{"formula": "Tl2MgSnTe4", "sg": "I-42m", "xc": "r2SCAN+rVV10", "volume per atom [Å3/atom]": 32.6}
{"formula": "LiCrTi2O6", "sg": "I41/amd", "xc": "r²SCAN", "volume per atom [Å3/atom]": 10.3}